First-principles data

Q: What does HSE06 give for C28H14Cl2N4 in P-1?
A: The calculated direct band gap is 0.38 eV, the bandgap calculated with spin–orbit coupling (SOC) is 0.38 eV and the calculated minimum vertical band gap in the presence of SOC is 0.38 eV.